compound & space group & system & method & remark & distance from C to P (the 4 nearest P) [Å] & stretching force constant between C and P (the 4 nearest P) [eV/Å²] \\
\hline
zinc-blende BP & F$\bar{4}$3m & substitutional carbon on the boron site (CB), electrically neutral, paramagnetic with 1 unpaired e⁻ & HSE06 hybrid DFT & from a small supercell, whose images affect the defect strongly & 1.93 & 6.1 \\